Calculated properties

With HSE, we obtain for InGaAlN3 [P63mc] a calculated band gap E_g of 2.10 eV.
With HSE, we obtain for GaCaGeH [P3m1] a calculated band gap E_g of 0.96 eV.